Computed values

Task: estimate the r2SCAN result for a neutral Zn-on-Sb antisite (8-fold site) in SrZnSb2 (I4/mmm) (40-atom cell).
Answer: mean radial shift ⟨Δr⟩ of the defect's first neighbours (negative if inward) -0.086 Å and maximum change in position of a host atom 0.379 Å

Task: estimate the r2SCAN result for a neutral Mo antisite on the Mn site in cubic MoMn₂Al (Fm3̄m, #225) (32-atom cell) (remark: doubtful).
Answer: mean radial shift ⟨Δr⟩ of the defect's first neighbours (negative if inward) 0.014 Å and maximum change in position of a host atom 0.033 Å

Task: estimate the r2SCAN result for a neutral Ga-site vacancy (site 1 of 2) in rhombohedral Zn₃Ga₂Se₆ (R3, #146) (44-atom cell).
Answer: mean radial shift ⟨Δr⟩ of the defect's first neighbours (negative if inward) -0.120 Å and maximum change in position of a host atom 0.171 Å

Q: What does PBEsol give for a neutral Ba-site vacancy (site 2 of 2) in rhombohedral BaBiO₃ (R3, #146) (30-atom cell)?
A: The mean radial shift ⟨Δr⟩ of the defect's first neighbours (negative if inward) is 0.275 Å and the maximum change in position of a host atom is 0.411 Å.

Q: What does r2SCAN give for a neutral P-site vacancy (site 2 of 3) in orthorhombic In₇NP₆ (Imm2, #44) (28-atom cell)?
A: The mean radial shift ⟨Δr⟩ of the defect's first neighbours (negative if inward) is -0.149 Å and the maximum change in position of a host atom is 0.539 Å.

Q: What does r2SCAN give for a neutral Al vacancy (next to 2 Ag and 10 Al) in Ag2CuAl4 (Imm2) (35-atom cell)?
A: The mean radial shift ⟨Δr⟩ of the defect's first neighbours (negative if inward) is -0.051 Å and the maximum change in position of a host atom is 0.077 Å.

Q: What does r2SCAN give for a neutral Pd vacancy (site 3 of 5) in La3ScPd12 (P4/mmm) (32-atom cell)?
A: The mean radial shift ⟨Δr⟩ of the defect's first neighbours (negative if inward) is 0.001 Å and the maximum change in position of a host atom is 0.044 Å.

Q: What does r2SCAN give for a neutral Sr vacancy (20-fold site) in Sr3Ag2Ga7 (C2/m) (36-atom cell)?
A: The mean radial shift ⟨Δr⟩ of the defect's first neighbours (negative if inward) is -0.093 Å and the maximum change in position of a host atom is 0.525 Å.